Simulation summary

Ti₃NbPt₂ intermetallic (P4/mmm, No. 123)
functional: DFT-r2SCAN
calculated VBM–CBM gap: 0.00 eV

PtGe (P3m1), on the lattice of SnGe
functional: BLYP
calculated VBM–CBM gap: 0.00 eV
experimental value: unstrained PtGe (phase not stated): band gap = 0 eV (a metal, no gap)

Ag2MnPbTe4 (I-42m)
functional: DFT-r2SCAN
calculated VBM–CBM gap: 0.00 eV

Pb₃S₂BrCl (Cm, No. 8)
functional: DD-RSH-CAM+SOC
calculated VBM–CBM gap: 1.72 eV